Calculated properties

LiNpMo2O8 in C2 / r²SCAN+U / formation energy -2.42 eV/atom
YCuHfS₄ (yttrium copper hafnium sulfide) in Imma / r2SCAN / average Bader volume per Y atom 13.9 Å^3 / average Bader volume per Cu atom 15.1 Å^3 / average Bader volume per Hf atom 12.4 Å^3 / average Bader volume per S atom 27.3 Å^3
Y₂Zn₅Al₃ intermetallic in Ibam / r2SCAN / average Y Bader charge 1.64 e / average Zn Bader charge -1.10 e / average Al Bader charge 0.74 e
Ni₃GeS₄ in C2 / r2SCAN / m*_DOS (electrons) 4.1 m₀ / CB effective density of states at 300 K 2.1e+20 per cm³ / E(next same-spin CB) − E(lowest CB) 0.09 eV / effective mass (holes) 1.2 m₀ / hole DOS mass mdh 1.5 m₀ / Nv at 300 K 4.6e+19 per cm³
RbCaCoCl₅ (rubidium calcium cobalt chloride) in C2/c / r²SCAN+U+rVV10 / electron occupation of the 4p subshell per rubidium atom 6.0 / mean energy of the filled rubidium 4p states measured from the valence band edge -8.48 eV / electron occupation of the 3d subshell per cobalt atom 7.2 / mean energy of the filled cobalt 3d states measured from the valence band edge -2.66 eV / electron occupation of the 3p subshell per chlorine atom 5.7 / mean energy of the filled chlorine 3p states measured from the valence band edge -1.42 eV
LaPd3Al2 in Cmcm / r2SCAN / maximum ρλ over the transport axes 24.8 ×10⁻¹⁶ Ω m²
Zr₈CuAl₂ intermetallic in P4/mmm / r2SCAN / Zr 4d PDOS at EF (states/eV/Zr atom) 0.76 / Cu 3d PDOS at EF (states/eV/Cu atom) 0.096 / Al 3p PDOS at EF (states/eV/Al atom) 0.12
Zr₂NiGe (zirconium nickel germanide) in P2₁/m / r2SCAN / imaginary part of the dielectric constant due to interband transitions at 3 eV 12 / imaginary part of the dielectric constant due to interband transitions at 5 eV 11
LaAu₂F₈ (lanthanum gold fluoride) in I422 / r2SCAN / volume dependence of the magnetic moment, ∂ln m/∂ln V 0.00 / hydrostatic bulk modulus 34.6 GPa
2-MnP₄ / r2SCAN / electron occupation of the 3d subshell per manganese atom 6.2 / mean energy of the filled manganese 3d states measured from the valence band edge -1.82 eV / electron occupation of the 3p subshell per phosphorus atom 3.4 / mean energy of the filled phosphorus 3p states measured from the valence band edge -4.96 eV
ScZr₂TiO (scandium zirconium titanium oxide) in P4/mmm / r2SCAN / imaginary part of the dielectric constant due to interband transitions at 0.5 eV 69 / imaginary part of the dielectric constant due to interband transitions at 0.75 eV 56 / imaginary part of the dielectric constant due to interband transitions at 1 eV 39 / imaginary part of the dielectric constant due to interband transitions at 1.25 eV 29 / imaginary part of the dielectric constant due to interband transitions at 1.5 eV 25 / imaginary part of the dielectric constant due to interband transitions at 2 eV 19
CrMn₂Ru intermetallic in P4/mmm / r2SCAN / bare intraband plasma frequency ħω_p 3.93 eV / minimum unscreened ħω_p over polarizations 3.74 eV / absorptance averaged over the solar spectrum in the opaque limit 45 % / visible light transmittance of a 10 nm film 22 % / width of the hyperbolic region 0.00 eV / interband ε2 averaged over 800–2500 nm 32
La₂Pd₄Ge₃Bi in P-4m2 / r2SCAN / reflectance dip wavelength 420 nm / reflectivity at the bottom of the spectral dip 36 %
Y₃Ni₇Si₄ (yttrium nickel silicide) in C2/m / r2SCAN / bare intraband plasma frequency ħω_p 2.52 eV / minimum unscreened ħω_p over polarizations 2.07 eV / lowest plasmon frequency 16.80 eV / plasmonic figure of merit −ε′/ε″ at 633 nm 0.07 / absorptance averaged over the solar spectrum in the opaque limit 43 % / visible light transmittance of a 10 nm film 26 %
SrNiIrAl₅ intermetallic in Imm2 / r2SCAN / bare intraband plasma frequency ħω_p 4.57 eV / minimum unscreened ħω_p over polarizations 3.68 eV / lowest plasmon frequency 15.01 eV / plasmonic figure of merit −ε′/ε″ at 633 nm 0.37 / absorptance averaged over the solar spectrum in the opaque limit 39 % / visible light transmittance of a 10 nm film 34 %
AgHg2InSe4 in I-42m / r²SCAN+rVV10 / electric field gradient (EFG) Vzz at selenium nuclei -11.9 ×10²¹ V/m² / asymmetry parameter of the electric field gradient at Se 0.46